Computed values

Q: What does HSE06@PBE give for CdGa2GeN4 (I-4)?
A: The calculated band gap is 2.07 eV.

Q: What does PET-OMat-S (machine-learned potential) give for PdFePt3Ni3 (P-4m2)?
A: The compression modulus is 193 GPa.

Task: estimate the LDA result for CoAl2O4 (Fd-3m) (-3.6% strain along [110], no Poisson relaxation).
Answer: avg. NN distance rNN 1.878 Å, shortest O–neighbor distance in the first coordination shell 1.865 Å and longest O–neighbour distance in the first coordination sphere 1.898 Å

Q: What does SevenNet-0 (machine-learned potential) give for PbHgSSe (R3m)?
A: The mean atomic volume is 27.5 A^3/atom.